Computed values

We ran BLYP+D3 on BaBrI2K (P4/mmm) (under 1.5 GPa pressure) and found that its enthalpy relative to the Pmmm phase is 67.96 meV/atom.